Simulation summary

formula & system & method & remark & length of the new Ge-F bond in the product [Å] \\
\hline
Si0.5Ge0.5(100)-(2×1), with one H on each dimer atom & etch step (*Ge)2(*SiH)Ge• + SF4(g) → (*Ge)2(*SiH)GeF + SF3(g) (the dangling bond taking F from SF4), 1.22 nm² cell & r²SCAN+rVV10 & a structure isn't fully relaxed; one random arrangement of the alloy & 1.77 \\